In-substituted Si (Fd-3m, dopant site fraction 3.12%, dopant density 1.5×10²¹ cm⁻³), neutral dopants in a periodic supercell, undoped r2SCAN lattice parameters, without SOC by HSE06 on r²SCAN geometries (remark: this method missed its lab check) → calculated change in Eg with doping (host-like valence edge to host-like conduction edge) -0.234 eV
wurtzite CoO(0001) with 5.7 bridging OH per nm² (a model of cobalt's native oxide), MoO2Cl2 adsorbed, 1.40 nm² cell by r²SCAN+rVV10 (remark: includes a rearrangement of the surface) → adsorption-induced change in cell dipole moment, positive with the positive end outward -0.23 e Å, zero-point energy correction to the adsorption energy 0.04 eV, ΔS_ads (harmonic, 250 °C, 1 bar) -184 J/(mol K)
Mo(CO)5* on a-Ta2O5 (4.7 OH/nm², formed via Mo(CO)6 → Mo(CO)5* + CO), reaction Mo(CO)5* + H2 → Mo(CO)4(H2)* + CO, simulation cell cross-section 1.27 nm² by rev-vdW-DF2//r²SCAN+rVV10 (remark: not checked against measurements; one patch of a glass that a learned potential made; the ligand could probably leave far faster unaided; the reference surface relaxed to a lower form; the saddle may be that of another motion; the slab has a lower form) → saddle-point energy relative to the isolated reactants 0.98 eV
the gas-phase dissociative electron attachment e⁻ + AlPhCl2 → AlPhCl⁻ + Cl by B2GP-PLYP-D3(BJ)//ωB97X-D3(BJ) (remark: not checked against measurements) → thermochemical reaction threshold ΔE(0 K) 3.38 eV
dissociation of gas-phase SnH3(NiPr2)⁺ into SnH2(NiPr2)⁺ and H by ωB97M-V//ωB97X-D3(BJ) (remark: not checked against measurements) → ΔE of dissociation at 0 K 2.25 eV
amorphous InGaZnO4 with 6.9 OH per nm², reaction O-H* + Ru(EtCp)2 → O-Ru(EtCp)* + EtCpH (Ru(EtCp)2 = bis(ethylcyclopentadienyl)ruthenium) at a full inhibitor layer of (dimethylamino)trimethylsilane (bound by SiMe3(NMe2) + H* → SiC3H9* + C2H7N; 3.4 per nm²), 1.16 nm² cell by rev-vdW-DF2//r²SCAN+rVV10 (remark: not checked against measurements; from a constrained structure, not a true saddle; one patch of a glass that a learned potential made; the slab has a lower form) → saddle-point energy relative to the isolated reactants 4.53 eV, change in transition-state energy due to the inhibitor (inhibited − uninhibited, most favorable site on each) 3.82 eV
rutile tantalum dioxide [P42/mnm], geometry optimized at the r²SCAN level by HSE06 (remark: the lattice has imaginary phonons at 295 K in one or more functionals) → ρλ along the a axis at constant λ 30.3 ×10⁻¹⁶ Ω m², (ρ₀λ)_c, constant mean free path 6.75 ×10⁻¹⁶ Ω m², resistivity-mean free path product ρλ in the constant-λ approximation (from the orientationally averaged conductivity) 14.0 ×10⁻¹⁶ Ω m²
zinc-blende Ge0.5Si0.5 [F-43m], Pb_Si, ordered host, 1×10²⁰ defects per cm³ in charge state 0 by PBEsol (partly with r²SCAN force constants) + T-matrix and Boltzmann transport (remark: the same calculation in r2SCAN missed its lab check; the real, disordered material conducts heat much less well) → lattice contribution to thermal conductivity at room temperature including boundary scattering with Lb = 20 nm 7.61 W/m·K, lattice contribution to thermal conductivity at room temperature including boundary scattering with Lb = 100 nm 15.4 W/m·K, lattice contribution to thermal conductivity at room temperature including boundary scattering with Lb = 1000 nm 24.2 W/m·K
zinc-blende boron arsenide, F_i, q = +1, without phonon-carrier scattering by r²SCAN + T-matrix and Boltzmann transport (remark: this method missed its lab check on dopants that give free carriers; rough, as an atom is too loosely held to be harmonic; its structure depends on the supercell's size) → lattice thermal conductivity at room temperature for a defect concentration of 1 × 10¹⁷ cm⁻³ 1430 W/m·K, lattice thermal conductivity at room temperature for a defect concentration of 1 × 10¹⁸ cm⁻³ 1250 W/m·K, lattice heat conductivity for 1 × 10¹⁹ defects per cubic centimeter at room temperature 630 W/m·K, lattice thermal conductivity (LTC) with 1 × 10^20 defects/cm^3 at room temperature 170 W/m·K, κL at room temperature with 1 × 10²¹ defects/cm³ 56.8 W/m·K
N-doped amorphous In-Ga-O (one N_O, In:Ga = 1:5), in place of an O atom that had three Ga neighbors at 1.87, 1.91 and 1.92 Å, Fermi level at the bottom of the conduction band, with 1/2 N2 and 1/2 O2 as references by HSE06 (remark: a learned potential made the glass; not checked against measurements, and a related check on crystals missed; a single hole may be bound too weakly; one site in one model) → E^f (q = 0) 4.24 eV
bare Pt(111), one impact of a neutral 6.8 eV Xe atom, incident at 30° from the normal, on a line that passes 1.27 Å from Pt at the top and 1.59 Å from Pt at the top, slab at 0 K, at the moment of the greatest force on the projectile by r²SCAN molecular dynamics (remark: one trajectory, not a mean) → force acting on the projectile 12.0 eV/Å, nearest-neighbour projectile–Pt separation dNN 2.16 angstrom, vertical distance of the projectile below the host's top atom (negative above it) -1.76 angstrom, instantaneous projectile kinetic energy 2.36 eV
3R-tantalum carbosulfide, geometry optimized at the r²SCAN level by LAK + Boltzmann transport with a constant mean free path (remark: the same calculation in r2SCAN missed its lab check; without dispersion, so weakly bound layers or chains may lie too far apart; so anisotropic that a polycrystal's value can lie far from the mean; numerically unsure, as it hardly conducts in one direction) → Hall carrier concentration nH at 295 K (from the magnitude of the mean RH) 1.69 ×10²² cm⁻³
the aqueous cleavage of the Si-C bond of Si(OH)3-CH2SiH3 (a cluster model of SiC or SiCO) by HF2⁻, 3 further explicit waters, etchant at 1 mol/L, associative path by r²SCAN-D4/SMD//B3LYP-D4 (remark: this method missed its lab check) → reactant-complex free energy at 25 °C, referenced to the free reactants 2.6 kJ mol⁻¹, ΔG‡(TS1) vs. separated reactants (Si–F formation, 25 °C) 55.2 kJ mol⁻¹, relative Gibbs energy of the intermediate adduct (25 °C, separated reactants taken as zero) 30.7 kJ mol⁻¹, ΔG‡ of TS2 for Si–C cleavage with 3 H transfers at 25 °C, measured from the separated reactants 128.6 kJ mol⁻¹, ΔGPC relative to isolated reactants (T = 25 °C) -95.3 kJ mol⁻¹
P42/nmc-phase Hf0.5Zr0.5O2 whose cation sites are 3.12% Ca and whose O sites are 1.56% vacant, the vacancies compensating the dopant, polar-phase (001) in-plane lattice, ε∥ = -2%, this phase in its lowest-energy epitaxial orientation, single quasirandom Zr16Hf15CaO63 supercell by r2SCAN (remark: not checked against measurements) → minimum pseudocubic lattice parameter 4.954 angstrom, intermediate pseudocubic lattice parameter 5.164 angstrom, largest pseudocubic lattice parameter 5.226 angstrom
α-quartz silicon dioxide [P3221], F_O, ground-state configuration in each charge state by HSE06 (remark: not checked against measurements) → Ω_rel for q = -1 with EF at the valence-band maximum -2.3 Å³, relaxation volume of the defect with charge -1, electron chemical potential at the CBM -19.1 Å³, dE_f/dε_∥ ((001) biaxial strain, tension positive, charge state -1, EF = E_VBM) -1 meV/%, lowest slope of formation energy vs. tensile strain among defect orientations, uniaxial stress along [100], charge -1, Fermi level at the valence band maximum -14 meV/%, upper limit over orientations of the formation energy vs. tensile strain slope, uniaxial stress along [100], charge -1, Fermi energy at the valence band edge 9 meV/%
SiO2 on (001)-oriented Si, Si atom (bonded to 1 N at 1.83 Å and 3 Si at 2.36 to 2.45 Å; bonded to the added N; 1.9 Å into the Si from the interface) at a Si dangling bond (backed by three Si, a model of the Pb1 centre) with N in place of the Si (charge 0; 1.2 Å into the Si from the interface) in a stack by HSE06 ΔSCF (remark: atoms' shifts narrowly missed their lab check; one small model of the interface; the frozen core made Si's shifts 12% too large in test molecules) → Si 2p BE shift (zero at the mean line inside defect-free Si) 0.92 eV
intermediate in the gas-phase reaction PtCl2(CO)2 + SiH2Cl2 → Pt(SiHCl2)Cl(CO)2 + HCl, S = 0, its only reacting bonds being the original Pt–Cl and the newly formed Pt–Si by ωB97M-V//ωB97X-D3(BJ) (remark: not checked against measurements) → enthalpy relative to the separated reactants at 298 K 19.0 kJ mol⁻¹
LiTaO3 [R3c], LiNbO3-type structure, in shear on (11-20) along [1-100], other stresses relaxed by r2SCAN → τ_true(γ = 1.4%) 1.31 GPa, τ_true(γ = 3.5%) 3.31 GPa, τ_true(γ = 7%) 6.37 GPa, τ_true(γ = 10.5%) 9.06 GPa, τ_true(γ = 14%) 11.0 GPa
In-Ga-O in the amorphous phase (In:Ga at. ratio 3:1), In atom (with a share of the trapped electrons; neighbours O at 2.15, 2.15, 2.16, 2.30 and 2.44 Å; nearest metal In at 3.12 Å; 4.74 Å from the defect) at interstitial H (charge -1; as a hydroxyl; nearest metals In at 2.6 Å, In at 2.6 Å, In at 3.2 Å, Ga at 3.2 Å and In at 3.3 Å) by LAK ΔSCF on r²SCAN geometries (remark: not checked against measurements; a learned potential made the glass; it may ionize in a larger cell; metals trap two of the electrons, and in HSE06 such forms are almost never as stable as charge +1; without the cell's charged background, about 0.2 eV higher per unit of positive charge) → ΔBE(In 3d) relative to the In mean in the defect-free film -0.46 eV
polar Pca2_1 HfO2(001) slab between the (0001) faces of two titanium electrodes shorted together, t = 8 cation layers, hcp Ti strained to film, monodomain, abrupt interfaces, P = 0 for cubic fluorite by r²SCAN+rVV10 (remark: not checked against measurements) → Ez in the film (+z along the out-of-plane polarization) -2.0 MV/cm
4H-silicon carbide [P63mc], Ni_i, 4H polytype, charge +1, spin 1/2, about Cs symmetry, nucleus: Si with 4 C at 1.85 to 2.06 Å and 1 Ni at 2.22 Å, 2.22 Å from the atom with the most spin, mean of 2 alike by PBEsol on HSE06 geometries → Voronoi atomic spin population ρ 0.009 electrons
amorphous Al2O3 film surface with an areal OH density of 7.2/nm², reaction SiH3Me → SiH2Me* + H* (SiH3Me = methylsilane), simulation cell cross-section 1.11 nm² by optB88-vdW//r²SCAN+rVV10 (remark: not checked against measurements; one patch of a glass that a learned potential made; the slab has a lower form) → reaction energy with the products still adsorbed, referenced to the separated reactants 0.21 eV
N on O's site in amorphous In-Ga-Zn oxide (In:Ga:Zn = 3:1:1), at an O site originally bonded to Zn at 1.91 Å, In at 2.02 Å, In at 2.03 Å by HSE06 (remark: a learned potential made the glass; not checked against measurements, and a related check on crystals missed; a single hole may be bound too weakly; one site in one model) → effective Hubbard correlation energy U of the defect -0.17 eV
free-standing (111) slab of polar orthorhombic (Pca21) Hf0.5Zr0.5O2 with 5 cation layers, polar along c, Hf and Zr ordered in alternate layers, positive face carrying 1 extra OH⁻ and negative face 1 extra H⁺ per 45 Å² by PBEsol on r²SCAN+rVV10 geometries (remark: not checked against measurements) → γ_surf (mean of both faces, relative to the crystal and free H2O at 0 K) 1.0 J/m², total energy referenced to the bulk monoclinic (P21/c) crystal and isolated H2O molecules at T = 0 K 328.8 meV per cation, bulk energy of the parent phase with respect to monoclinic P21/c bulk 55.2 meV per cation, ΔE per surface charge pair added by H2O uptake, vs. the bare slab (negative if favorable) -2.180 eV
In2S3 monolayer in the α-In2Se3 structural family, at +1% biaxial strain, in a form with sixfold metals and the middle anion centred (AbCaB), on the polar form's lattice by r²SCAN+rVV10 (remark: not checked against measurements) → total-energy difference E − E(polar) 58.59 meV per 5-atom cell
F_O in amorphous In-Ga-Zn-O (In:Ga:Zn = 5:1:6), O site, d(Zn–O) = 1.90, 1.93 Å and d(In–O) = 2.09 Å in the defect-free cell by DD-PBE0 (remark: a learned potential made the glass; not checked against measurements; one site in one model; the ion has left its site, so it's more like an interstitial near a neutral vacancy; includes a lasting rearrangement of the glass) → trap depth Ec − Et (1+/1-) -0.68 eV
single-layer MoS2 nanosheet, one impact of a neutral 15 eV Ar atom, incident along the normal, aimed at a point 0.1 Å from the highest Mo atom, on a line that passes 1.77 Å from S at the top and 1.80 Å from S at the top, slab at 0 K, depths below the host's highest atom, negative above it by r²SCAN molecular dynamics (remark: one trajectory, not a mean) → instantaneous separation r between the projectile and its nearest neighbour at 75.4 fs 2.82 angstrom, instantaneous separation r between the projectile and its nearest neighbour at 93.7 fs 2.95 angstrom, instantaneous separation r between the projectile and its nearest neighbour at 109.1 fs 3.31 angstrom, instantaneous separation r between the projectile and its nearest neighbour at 123.8 fs 3.93 angstrom
amorphous In2O3, In atom (bonded to 6 O; to 5 O without the defect; 2.70 Å from the defect) at an O vacancy holding two H (charge 0; as two H on metals; the missing O was bonded to 4 In; nearest metals In at 1.8 Å, In at 2.4 Å, In at 2.5 Å, In at 3.1 Å and In at 3.7 Å) by r2SCAN (remark: not checked against measurements; a learned potential made the glass; with the core hole its sign may differ) → In 1s BE shift (initial state only) vs. mean In BE of the defect-free film -0.25 eV, ΔEB(In 1s, initial state) with respect to the same site in the defect-free cell -0.07 eV
cation-codoped polar orthorhombic ZrO2 containing Gd (12.5% of cation sites) and Ta (12.5% of cation sites), unstressed, a single quasi-random Zr24Gd4Ta4O64 supercell, uniform P reversal in which polar and spacer layers trade places by LDA (remark: the same calculation in r2SCAN+rVV10 missed its lab check; real films switch at far lower fields) → intrinsic switching field from the maximum slope of the energy path, forward 8.6 MV/cm, intrinsic coercive field from max. dE/dP along the path, backward switching 10.0 MV/cm
Al at the Σ11 (113) symmetric tilt boundary about [1-10] in fcc Rh, replacing Rh, 1.19 solute atoms per nm² by r2SCAN → minimum Al–Rh separation 2.49 angstrom, Bader charge of the Al solute 2.09 e, GB expansion along the plane normal, referenced to the clean GB 0.00 angstrom
Cu/Cu(111), single adatom at a B-type step with alternating Cu and Mg edge atoms by PBEsol (remark: the same calculation in r2SCAN+rVV10 missed its lab check on metal adatoms; the adatom is metastable, as it's lower once it enters or rearranges the surface; the added element's arrangement is assumed) → adsorption energy at the step foot, relative to the free atom (negative = bound) -3.709 eV
amorphous In-Ga-Zn oxide (In:Ga:Zn = 4:2:3), In atom (bonded to 6 O at 2.08 to 2.40 Å) (the lower in coupling of 2 such), defect-free, quenched sample 2 by LAK on r²SCAN geometries (remark: such values missed their lab check, which had only other elements; a learned potential made the glass) → ¹¹⁵In NMR quadrupolar coupling parameter C_Q -248 MHz